Simulation summary

r²SCAN+D4 predicts that As2Te3 (R3c) (orbitals: As Te) has a share of As p at the bottom of a free layer's empty states of 34 %, a share of Te s at the bottom of a free layer's empty states of 2 % and a share of Te p at the bottom of a free layer's empty states of 51 %.